First-principles data

* Ca2SbCl in P3m1, (11-20) surface, 4.6 Å film: PBEsol calculated minimum direct band gap 1.524 eV